dissociation of an isolated SnH(OH)3 molecule into Sn(OH)3 and H⁻ upon capture of a free electron by r²SCAN-D4//ωB97X-D3(BJ) (remark: not checked against measurements) → thermochemical threshold energy at 0 K 2.18 eV